With r2SCAN, we obtain for a Ga atom (bonded to 4 O; 3.91 Å from the defect) at an O vacancy holding two H (charge +2; as one H on metal and a hydroxyl; the missing O was bonded to 2 Ga and 1 Zn; nearest metals Ga at 1.8 Å, Zn at 1.9 Å, Ga at 2.4 Å, In at 2.8 Å and Zn at 3.6 Å) in a-InGaZnO<sub>4</sub> (cooling rate 270 K/ps) (remark: such values missed their lab check; a learned potential made the glass; includes a lasting rearrangement of the glass; the sign means little, as η is near 1) a C_Q(⁷¹Ga) of -6.5 MHz and a η (EFG) of 0.96.